DFT results

nitrogen vacancy with an added fluorine atom near the interface of HfO₂ deposited on GaN(0001), 1.5 Å into the GaN from interface 1, the Ga face, (0001), of GaN against HfO2
functional: HSE06
remark: one site in one model; includes a wider rearrangement of the stack; its depth differs with its charge; this method missed its lab check
Et − Ev (+2/0), GaN: 2.59 eV

Ga vacancy (V_Ga) near the heterojunction of pseudomorphic Al₀.₂₅Ga₀.₇₅N with GaN(0001), 3.5 Å into the Al0.25Ga0.75N from interface 2, the N face, (000-1), of GaN against Al0.25Ga0.75N, at a site bonded to 4 N
functional: TASK
remark: one site in one model; one charge is only metastable; the defect moves or rebonds away from this site; includes a wider rearrangement of the stack; a broken-symmetry spin state; the same calculation in HSE06 missed its lab check
Et − Ev (+2/+1), GaN: -0.46 eV

Ga vacancy holding 2 added H near the Al₂O₃-on-GaN(0001) interface, 3.4 Å into the GaN from interface 1, the Ga face, (0001), of GaN against Al2O3
functional: r²SCAN
remark: one site in one model; one charge is only metastable; includes a wider rearrangement of the stack; an unsure charge correction; the same calculation in HSE06 missed its lab check
Et − Ev (+5/+3), GaN: -0.11 eV

N vacancy near the Si₃N₄/GaN interface, polar faces of GaN, 1.4 Å into the GaN from interface 1, the Ga face, (0001), of GaN against Si3N4
functional: r²SCAN
remark: one site in one model; one charge is only metastable; a lower state of another sort isn't counted; the same calculation in HSE06 missed its lab check
Et − Ev (0/-1), GaN: 2.62 eV

V_N defect in the interface region of SiO₂ on GaN(1-100), 4.4 Å into the GaN from interface 1, at a site bonded to 4 Ga
functional: HSE06
remark: one site in one model; this method missed its lab check
Et − Ev (+3/+1), GaN: 0.40 eV
depth of the (+3/+1) level below the GaN conduction band minimum: 2.81 eV
Fermi level above the amorphous SiO₂ VBM at which charge states +3 and +1 have equal formation energy: 1.29 eV
trap level (+3/+1) below EC of a-SiO₂: 6.18 eV
Et − Ev (+1/0), GaN: 2.94 eV
depth of the (+1/0) level below the GaN conduction band minimum: 0.27 eV

O vacancy with 2 N in place of 2 O beside it near the interface of Al2SiO5 on GaN(0001), 0.8 Å into the amorphous Al2SiO5 from interface 1, the Ga face, (0001), of GaN against Al2SiO5
functional: TASK
remark: one site in one model; includes a wider rearrangement of the stack; its depth differs with its charge; the same calculation in HSE06 missed its lab check
Et − Ev (0/-1), GaN: 2.21 eV
Et − Ev (-1/-2), GaN: 2.27 eV